DFT results

formula & space group & method & result \\
\hline
VCr7 & I4/mmm & DFT-r2SCAN & elastic stiffness C11 249 GPa; elastic stiffness C12 72.7 GPa; elastic stiffness C13 27.4 GPa; elastic stiffness C33 295 GPa; elastic stiffness C44 82.9 GPa; elastic stiffness C66 136 GPa \\
K3Lu(PO4)2 & P21/m & DFT-r2SCAN & bulk modulus B 51 GPa \\
stibivanite-2M (VSb$_{2}$O$_{5}$) & - & r²SCAN+U & Sb quadrupolar coupling magnitude 489 MHz; highest zero-field quadrupole resonance frequency of the Sb nuclei 145 MHz \\
MgHfPt & Pnma & DFT-r2SCAN & optical dielectric constant (real part, 633 nm) 0.14; imaginary part of the dielectric function at 633 nm 12 \\
KRbSiSeS$_{2}$ & C2/m & r²SCAN+rVV10 & V/N 28.8 Å3/atom \\
Ba2AgPuO6 & I4/m & DFT-HSE06 & calculated smallest direct band-gap energy E$_{g}$,dir 2.21 eV \\
HfMn6Al6 & Imm2 & DFT-r2SCAN & modulus of the Hf atomic spin moment with SO coupling 0.15 Bohr magnetons; modulus of the Mn atomic spin moment with SO coupling 2.94 Bohr magnetons \\
CaMgGa4 & Immm & DFT-r2SCAN & optical dielectric constant (real part, 633 nm) 6.3; imaginary part of the dielectric function at 633 nm 46 \\